Calculated properties

Task: estimate the rev-vdW-DF2 result for CH<sub>3</sub>CH<sub>2</sub>I adsorbed on Ru(0001) in the presence of 1.3 preadsorbed ethylbenzene molecules per nm² (1.59 nm² cell, PhEt: ethylbenzene).
Answer: shortest I–Ru bond length between adsorbate and surface 2.71 Å, length of the longest C-H bond within the adsorbed species 1.11 Å, C–C bond length in the adsorbate 1.50 Å and d(C–I) in the adsorbate 2.30 Å

Task: estimate the rev-vdW-DF2 result for I adatom on mixed-terminated (Ru/Si) CsCl-type RuSi(110) in the presence of 7.2 adsorbed Cl per nm² (slab cell with a surface area of 0.97 nm²) (remark: the layer rearranges into a higher form than its reference, and a lower one may exist).
Answer: shortest I–Ru bond length between adsorbate and surface 2.66 Å